First-principles data

an isolated slab with 8 metal-atom layers built from bulk ferroelectric Pca21 ZrO2 in the (101) orientation (polar axis c, with 1 HCl taken up on each face per 37 Å² cell, faces named by its polarization as cut) was studied in LDA on r2SCAN+rVV10 geometries (remark: not checked against measurements; the film left that phase as it relaxed, and what it became depends on the search; sensitive to the arrangement of H), where its E_vac(P+ face) − E_vac(P− face) equals 0.07 eV.